{"formula": "Ba3AsBr3", "sg": "No. 221", "case": "on the lattice of Sr3AsBr3", "xc": "DFT-r2SCAN", "lowest zone-center optical phonon frequency (negative if imaginary) [cm^-1]": -33.73, "refractive index difference ne − no": 0.000}
{"formula": "ZrNi2Si2", "sg": "I4/mmm", "case": "+2.4% biaxial strain in the (001) plane", "xc": "SevenNet-l3i5 (machine-learned potential)", "lowest zone-center optical phonon frequency (negative if imaginary) [cm^-1]": 113.6}
{"formula": "CaHfIrAl", "sg": "No. 216", "xc": "BEEF-vdW", "lowest zone-center optical phonon frequency (negative if imaginary) [cm^-1]": 121.5, "strong-absorption edge at α = 10 × 10⁴ cm⁻¹ [eV]": 1.630, "reflectivity R(λ = 589 nm) [%]": 64.81, "refractive index n (λ = 589 nm)": 5.293, "extinction coefficient κ (λ = 589 nm)": 4.534, "refractive index n (λ = 193 nm)": 1.340}
{"formula": "Ca4Pt2FeNiN2", "sg": "No. 139", "case": "+0.8% biaxial strain in the (001) plane", "xc": "DFT-PBEsol", "lowest zone-center optical phonon frequency (negative if imaginary) [cm^-1]": 30.12}
{"formula": "ZrIr2Ga", "sg": "No. 139", "xc": "DFT-HSE06", "lowest zone-center optical phonon frequency (negative if imaginary) [cm^-1]": 126.8}
{"formula": "TlPS3", "sg": "Immm", "xc": "DFT-PBEsol", "lowest zone-center optical phonon frequency (negative if imaginary) [cm^-1]": 23.99}
{"formula": "ZrCuSn", "sg": "No. 186", "case": "+1.5% biaxial strain in the (0001) plane", "xc": "PET-OMAD-S (machine-learned potential)", "lowest zone-center optical phonon frequency (negative if imaginary) [cm^-1]": 97.81}
{"formula": "TiVRu2Si4", "sg": "No. 123", "case": "on the lattice of TiVNi2Si4", "xc": "DFT-PBEsol", "lowest zone-center optical phonon frequency (negative if imaginary) [cm^-1]": 95.65}
{"formula": "Ba6Sr2MgCa3", "sg": "No. 44", "case": "+0.75% uniaxial strain along [100]", "xc": "PET-MAD-S 1.6 (machine-learned potential)", "lowest zone-center optical phonon frequency (negative if imaginary) [cm^-1]": 22.20}
{"formula": "BaSrAl4O8", "sg": "P-31m", "xc": "MACE-MPA-0 (machine-learned potential)", "lowest zone-center optical phonon frequency (negative if imaginary) [cm^-1]": 85.47}
{"formula": "Ag2ZnPbTe4", "sg": "No. 82", "xc": "DFT-PBEsol", "lowest zone-center optical phonon frequency (negative if imaginary) [cm^-1]": 31.01}
{"formula": "NiAg3In2", "sg": "No. 10", "xc": "DFT-HSE06", "lowest zone-center optical phonon frequency (negative if imaginary) [cm^-1]": 55.95}